crystal	symmetry	theory	workfunction [eV]
(110) Zr3Te surface	I-4	r2SCAN meta-GGA	3.22